First-principles data

Br4FLi5 (space group R-3m) was studied in vdW-DF2, where its CBM effective mass equals 0.61 m₀.
BeMgZn2S4 (space group P-42m) was studied in DFT (r2SCAN), where its CBM effective mass equals 0.26 m₀.
BrC2ILa2N4 (space group Pm) was studied in AM05 (remark: doubtful), where its CBM effective mass equals 1.74 m₀.
HfAuGa (space group F-43m) was studied in DFT (PBEsol), where its CBM effective mass equals 0.36 m₀.
Ca2MgO6Te (space group C2/m) was studied in OFR2, where its CBM effective mass equals 0.53 m₀.
Within optB88-vdW, LaO6SbSr2 (space group C2/m) is found to have a CBM effective mass of 0.58 m₀.
BMgN3Sr2 (space group P4/mmm) was studied in DFT (r2SCAN), where its CBM effective mass equals 0.21 m₀.
Within TPSS, AuClRb2 (space group R-3m) is found to have a CBM effective mass of 0.48 m₀.
Within r²SCAN+rVV10, BiCl6MgRb (space group P312) is found to have a CBM effective mass of 1.31 m₀.
Within r²SCAN+rVV10, CdOSeSr (space group P63mc) is found to have a CBM effective mass of 0.21 m₀.
Within DFT (r2SCAN), AgBi3O6 (space group P2/m) is found to have a CBM effective mass of 2.10 m₀.
Within PBEsol+D3(BJ), Cl2Cs2F2KRb (space group P2/m) is found to have a CBM effective mass of 0.44 m₀.
Within EV93, NaPt2Se3 (space group R-3m) is found to have a CBM effective mass of 0.35 m₀.
As2B2BaO7 (space group R32) was studied in mTASK, where its CBM effective mass equals 0.93 m₀.
Within DFT (PBEsol), calcium disulfide (CaS2) (space group I4/mcm) is found to have a CBM effective mass of 0.55 m₀.
Within DFT (r2SCAN), Na2LiNbS4 (space group P-42m) is found to have a CBM effective mass of 1.90 m₀.
Al6AsP3Sb2 (space group P3m1) was studied in DFT (r2SCAN), where its CBM effective mass equals 0.36 m₀.
Within r²SCAN+rVV10, nickel orthovanadate (Ni3V2O8) (space group P-1) is found to have a CBM effective mass of 2.65 m₀.
Within mBEEF, PbMgSnSe3 (space group Imm2) is found to have a CBM effective mass of 0.23 m₀.
Be2MgS2Se2Zn (space group P2) was studied in DFT (PBEsol), where its CBM effective mass equals 0.37 m₀.
Within hybrid DFT (HSE06), Ag2ZnSiS4 (space group I-4) is found to have a CBM effective mass of 0.23 m₀.
BaCaF4 (space group Cmcm) was studied in r²SCAN+D3(BJ), where its CBM effective mass equals 0.67 m₀.
CsKS (space group P42/mmc) was studied in GAM, where its CBM effective mass equals 0.36 m₀.
Within DFT (r2SCAN), Mg2PbS2Se (space group C2/m) (remark: doubtful) is found to have a CBM effective mass of 0.40 m₀.
Lu4C3 (space group I-43d) was studied in HISS, where its CBM effective mass equals 0.25 m₀.
LiZrIrSi (space group F-43m) was studied in DFT (PBEsol), where its CBM effective mass equals 0.44 m₀.
Within DFT (PBEsol), Ca2ScNbO6 (space group R-3) is found to have a CBM effective mass of 0.90 m₀.
Within DFT (LDA), K2S2SbScTe2 (space group P2/m) is found to have a CBM effective mass of 0.39 m₀.
AuBr3CsRb3 (space group Amm2) was studied in DFT (PBEsol), where its CBM effective mass equals 0.60 m₀.
Within MS0, Al4GaN3O3 (space group Pmm2) is found to have a CBM effective mass of 0.36 m₀.
Within PBEsol+U, lead metaniobate (PbNb2O6) (space group C2/m) is found to have a CBM effective mass of 0.90 m₀.
Al3GaInSb5 (space group Imm2) was studied in rVV10, where its CBM effective mass equals 0.04 m₀.